With r²SCAN+rVV10, we obtain for tunisite (NaCa2Al4(CO3)4(OH)8Cl) an E_hull of 0.0 meV atom⁻¹, an atomization energy per atom of 5.34 eV atom⁻¹ and a density ρ of 2.55 g/cc. As measured, it has a density of 2.51 g/cm³ (tunisite, measured specific gravity).